compound & symmetry & case & functional & remark & result \\
\hline
am-InGaZnO₄ & - & O atom (bonded to 1 In and 2 Ga; to 1 In, 2 Ga and 1 Zn without the defect; 2.75 Å from the defect) at an O vacancy holding one H (charge -1; as H on metal; the missing O was bonded to 1 In, 1 Ga and 1 Zn; nearest metals Zn at 1.7 Å, In at 1.9 Å, Ga at 2.3 Å, Ga at 2.6 Å and Ga at 3.1 Å) & r2SCAN meta-GGA & such values missed their lab check; a learned potential made the glass; it may ionize in a larger cell; metals trap two of the electrons, and in HSE06 such forms are almost never as stable as charge +1 & C_Q(¹⁷O) 4.73 MHz; EFG tensor asymmetry 0.55 \\
the reaction Co(tmeda)(CH3)Cl* + H* → Co(tmeda)Cl* + CH4* on Al/Co-terminated CoAl(110) & - & tmeda: tetramethylethylenediamine & optB88-vdW//rev-vdW-DF2 & this method puts whole depositions too far uphill & surface reaction energy ΔE, each adsorbate in its own cell -0.58 eV \\
Ru & P6₃/mmc & sulfur interstitial defect (Sᵢ), p(S₂) = 1 bar, compound formation neglected & r²SCAN+rVV10 on rescaled r²SCAN geometries & not checked against measurements; the small cell strains the interstitial, raising its energy & log₁₀ ceq (dissolved S atoms per host atom, T = 100 °C) -50.5; log₁₀ ceq (dissolved S atoms per host atom, T = 400 °C) -30.4; log₁₀ ceq (dissolved S atoms per host atom, T = 800 °C) -21.0 \\
zb-Al₀.₇₅Sc₀.₂₅N:Zn,Zr with Zn on 2.08% and Zr on 2.08% of cation sites & - & σ = 0, single SQS configuration, Al₃₄Sc₁₂ZrZnN₄₈ & r2SCAN meta-GGA & not checked against measurements & a-axis lattice constant 4.513 Å \\